Calculated properties

When the (10-10) surface of tungsten mononitride (P63mc, No. 186) (t_film = 5.0 Å) is calculated with DFT (PBE), the WF is 4.8 eV. In experiments on WN (phase not stated), the work function is 5 eV (capacitor top electrode material).
We ran DFT-LDA on the (001) surface of AuCuAl2 (P21/m, No. 11) (t_film = 18.9 Å) and found that its WF is 4.5 eV.
When a calcium dopant on an indium site in a sheet of BiInSe3 (biaxially strained in plane by -0.8%, doped at 1 in 7) is calculated with DFT-LDA (remark: doubtful), the WF is 6.5 eV.
When the (010) surface of La2GaAl2As (Imm2) (8.7 Å film) is calculated with DFT (PBEsol), the WF is 3.2 eV.
When the (10-10) surface of TaMoN2 (P-3m1, No. 164) (t_film = 5.0 Å) is calculated with DFT (PBE), the WF is 4.6 eV.
When a sheet of PbSi3C3Sn (R3m, No. 160) (number of layers: 2) is calculated with optB88-vdW (remark: doubtful), the WF is 4.7 eV.
We ran DFT (PBEsol) on the (100) surface of rammelsbergite (NiAs2) (Pnnm) (7.1 Å film) and found that its WF is 4.9 eV.
We ran DFT-LDA on a sheet of 2H-niobium disulphide (P63/mmc, No. 194) (number of layers: 5) and found that its WF is 6.3 eV.
When the (001) surface of MgCuAs (P4/nmm, No. 129) (t_film = 6.2 Å) is calculated with DFT (PBEsol), the WF is 3.4 eV.
When the (010) surface of ZrW2TiC4 (C2/m, No. 12) (t_film = 6.2 Å) is calculated with DFT (PBE), the WF is 3.9 eV.
When the (100) surface of W2Mo3 (C2/m, No. 12) (t_film = 6.4 Å) is calculated with DFT (PBEsol), the WF is 4.2 eV.
When a sheet of ScSbSe2Te (R3m, No. 160) (number of layers: 3) is calculated with DFT-LDA (remark: doubtful), the WF is 5.9 eV.